Calculated properties

Compound & Case & Functional & Remark & C 1s core-level binding energy (CLBE, Fermi-level reference, aligned to one measured peak) [eV] \\
\hline
bare W(110) & C atom (in C6H15NSi; bonded to 3 H and C; one of 3 alike) of reacted SiH3(NiPr2) (split into C6H16NSi (on W) and H (on W)), coverage 0.88 per nm² & PBEsol ΔSCF on r2SCAN+rVV10 geometries & its lab check passed, but had no case like this; other products may be lower; the hole is probably overscreened in this small cell; a charge-transfer final state, so the main line may lie higher & 285.17 \\